Simulation summary

Compound; System; Functional; Remark; Segregation energy from an interstitial site in bulk Ru (negative if bound) (most stable site) [eV]
C solute at the (21-31) twin boundary in hexagonal close-packed Ru; one solute atom per 0.93 nm²; RPBE; the same calculation in r2SCAN missed its lab check; -1.27
H at the coincidence-site interface formed by Ru(0001) and WC-structure TaN(0001) with Ta termination; one solute atom per 1.01 nm², matched at 16:13 surface cells, rotated by 13.9°, TaN strained by 2.2% and 2.2%; RPBE; "not checked against measurements; an idealized interface, with no sites tried inside the TaN"; -0.47